Simulation summary

Ru2RhAl3 (P-3m1), neutral Rh vacancy, 36-atom cell, from the pure elements
functional: MACE-MPA-0 (machine-learned potential)
defect formation enthalpy ΔHf: 2.71 eV

Ga5Al2Sb7 (R3m, No. 160), neutral V_{Ga} (site 4 of 5), 42-atom cell, chemical potentials of the pure elements
functional: SevenNet-0 (machine-learned potential)
defect formation enthalpy ΔHf: 1.27 eV

InAlSe2 (Cc, No. 9), neutral V_{Al}, 32-atom cell, chemical potentials of the pure elements
functional: DFT-PBEsol
defect formation enthalpy ΔHf: 2.15 eV

LaNi2Si2 (P4/nmm, No. 129), neutral Si_{Ni} (4-fold site), 30-atom cell, chemical potentials of the pure elements
functional: hybrid DFT (HSE06)
remark: doubtful: it includes the strain energy of another functional's geometry
defect formation enthalpy ΔHf: -0.16 eV

Ta2Pt2Se5Te3 (P3m1, No. 156), neutral Se_{Te} (site 2 of 3), 36-atom cell, chemical potentials of the pure elements
functional: rVV10
defect formation enthalpy ΔHf: -0.60 eV

Pt3Cu8 (C2/m, No. 12), neutral Cu_{Pt} (next to 11 Cu and 1 Pt), supercell of 33 atoms, under platinum-rich conditions
functional: DFT-PBEsol
defect formation enthalpy ΔHf: 0.47 eV

Nb2Rh3Zn (P4/mmm, No. 123), neutral V_{Zn}, 24-atom cell, chemical potentials of the pure elements
functional: DFT-PBEsol
defect formation enthalpy ΔHf: 2.36 eV

Co3PdNi3 (I4mm), neutral Ni vacancy (next to 8 Co and 4 Ni), 35-atom cell, from the pure elements
functional: DFT (r2SCAN)
defect formation enthalpy ΔHf: 1.76 eV

SmBi2O4Br (P4/mmm, No. 123), neutral H_{i}, 32-atom cell, chemical potentials of the pure elements
functional: DFT-PBEsol
defect formation enthalpy ΔHf: 0.19 eV

Cs2NbSBr5 (I4mm, No. 107), neutral Br_{S}, 36-atom cell, chemical potentials of the pure elements
functional: r2SCAN+D3(BJ)-ATM
defect formation enthalpy ΔHf: -0.53 eV

GaAl2PSb2 (Cm, No. 8), neutral Sb_{P}, 30-atom cell, chemical potentials of the pure elements
functional: DFT (LDA)
remark: doubtful: it includes the strain energy of another functional's geometry
defect formation enthalpy ΔHf: 0.45 eV

InGa5AsSb5 (P2), neutral Ga vacancy (site 2 of 3), 24-atom cell, from the pure elements
functional: r2SCAN+D4
remark: doubtful: the k-mesh, or the interpolation on it, may be too coarse
defect formation enthalpy ΔHf: 2.22 eV